Zn2GaAl (space group C2/m) by HSE06 → volume 16.2 Å³/atom
GaAlAs2 (space group P21/m) by PET-MAD-S 1.6+D3(BJ) (machine-learned potential) → volume 22.9 Å³/atom
Ba6SeSTe4 (space group C2/m) by optB86b-vdW → calculated band gap 1.62 eV
Ga2AlAs3 (space group C2221) by PBEsol → longitudinal sound velocity vl (polycrystalline) 5.144 km s⁻¹, polycrystalline transverse sound velocity 2.963 km s⁻¹, Debye temperature ΘD from the average sound velocity 345.8 K